Calculated properties

- an NbOI2-type monolayer of NbOI2, at +4% strain along the halogen-bridged axis with the other axis held, relaxed from a polar start: r2SCAN meta-GGA (remark: not checked against measurements) 2D stress along the metal-oxygen chain axis, positive if tensile 0.21 N/m, 2D stress along the halogen-bridged axis (tensile positive) 2.47 N/m